DFT results

Mo in Im3̄m, rhodium atoms randomly occupying molybdenum lattice sites, 12.0 per 100 lattice sites
functional: PBEsol
root-mean-square displacement of the atoms from their lattice sites: 0.08 Å
largest principal strain against the perfect crystal at equal volume (in any cell, uncertain by up to 2 points): 0.2 %

V₃Si in Pm3̄n, vacancies created by randomly removing V atoms, 6.2 per 100 lattice sites, or 8% of the V sites, begun with parallel moments
functional: PBEsol
root-mean-square displacement of the atoms from their lattice sites: 0.10 Å
largest principal strain against the perfect crystal at equal volume (in any cell, uncertain by up to 2 points): 0.7 %

CuAl2 in I4/mcm, randomly placed interstitial F atoms, 11.9 per 100 lattice sites
functional: PBEsol
remark: a cell changed shape, which a film might not allow
root-mean-square displacement of the atoms from their lattice sites: 0.28 Å
largest principal strain against the perfect crystal at equal volume (in any cell, uncertain by up to 2 points): 3.8 %
mean number of Al neighbors of an interstitial: 2

Al in Fm3̄m, ruthenium atoms randomly occupying aluminum lattice sites, 5.8 per 100 lattice sites
functional: PBEsol
root-mean-square displacement of the atoms from their lattice sites: 0.09 Å
largest principal strain against the perfect crystal at equal volume (in any cell, uncertain by up to 2 points): 0.5 %

Ni2Si in Pnma, randomly placed interstitial C atoms, 6.2 per 100 lattice sites
functional: PBEsol
root-mean-square displacement of the atoms from their lattice sites: 0.12 Å
largest principal strain against the perfect crystal at equal volume (in any cell, uncertain by up to 2 points): 1.0 %
mean number of Si neighbors of an interstitial: 2
mean number of Ni neighbors of an interstitial: 4

Cu in Fm3̄m, germanium atoms randomly occupying copper lattice sites, 5.8 per 100 lattice sites
functional: PBEsol
root-mean-square displacement of the atoms from their lattice sites: 0.04 Å
largest principal strain against the perfect crystal at equal volume (in any cell, uncertain by up to 2 points): 0.4 %

Al₃Sc in Pm3̄m, zirconium atoms randomly occupying scandium lattice sites, 2.9 per 100 lattice sites, or 12% of the Sc sites
functional: PBEsol
root-mean-square displacement of the atoms from their lattice sites: 0.01 Å
largest principal strain against the perfect crystal at equal volume (in any cell, uncertain by up to 2 points): 0.1 %

CoSi in P213, randomly placed interstitial C atoms, 3.1 per 100 lattice sites, begun with parallel moments
functional: PBEsol
remark: the interstitials may not be on their most stable site
root-mean-square displacement of the atoms from their lattice sites: 0.10 Å
largest principal strain against the perfect crystal at equal volume (in any cell, uncertain by up to 2 points): 0.7 %
mean number of Si neighbors of an interstitial: 3.1
mean number of Co neighbors of an interstitial: 3.1

RuAl in Pm-3m, randomly placed Zr atoms on Al sites, 2.8 per 100 lattice sites, or 6% of the Al sites
functional: PBEsol
root-mean-square displacement of the atoms from their lattice sites: 0.04 Å
largest principal strain against the perfect crystal at equal volume (in any cell, uncertain by up to 2 points): 0.2 %

W in Im3̄m, antimony atoms randomly occupying tungsten lattice sites, 3.0 per 100 lattice sites
functional: PBEsol
root-mean-square displacement of the atoms from their lattice sites: 0.03 Å
largest principal strain against the perfect crystal at equal volume (in any cell, uncertain by up to 2 points): 0.1 %